## ordered WS1.5Se0.5 [Cm, #8], +2.4% biaxial strain in the (100) plane
GW (G0W0 from PBEsol) results
computed band gap: 1.11 eV

## Co2PtNi4 [Imm2, #44]
EAM (force field) results
remark: without LO-TO splitting
top optical phonon: 303 cm-1